DFT results

r2SCAN+rVV10 gives a slab model of the orthorhombic Pca21 ZrO2 (010) surface (free-standing, 6 cation layers) (polar c axis, 1 O adsorbed as peroxide per 27 Å² cell on each surface) (remark: not checked against measurements; rough) an energy of a triplet state above the singlet of 3.9 eV.
r2SCAN+rVV10 predicts that a slab model of the orthorhombic Pca21 HfO2 (111) surface (free-standing, 8 cation layers) (bulk P ∥ c, clean slab) (remark: not checked against measurements; rough; far above the gap, so probably not the lowest triplet) has an energy of a triplet state above the singlet of 4.7 eV.
r2SCAN+rVV10 gives a free-standing (001) film of 6 cation layers cut from tetragonal (P42/nmc) Hf0.5Zr0.5O2 (indexed on a 3.6 × 3.6 × 5.2 Å cell, Hf and Zr in alternate planes, with 2 × (O added as a peroxide) on each face per 26 Å² cell) (remark: not checked against measurements; rough) an energy of a triplet state above the singlet of 4.0 eV.